Simulation summary

We ran DFT-r2SCAN on Sc3TaRu4 (space group I4/mmm) and found that its bulk modulus B_0 is 183 GPa.
When MgSnAsP (space group I212121) is calculated with DFT-r2SCAN, the lattice contribution to the thermal conductivity at 300 K, maximized over direction (Boltzmann equation, r2SCAN functional) is 13.89 W m-1 K-1 and the relative increase in r²SCAN κ_lat at T = 300 K on removing phonon-isotope scattering is 3.2 %.